DFT results

formula; space group; method; N(EF) with SOC [per eV per atom]
Bi3Ho5; No. 62; r2SCAN+rVV10; 0.67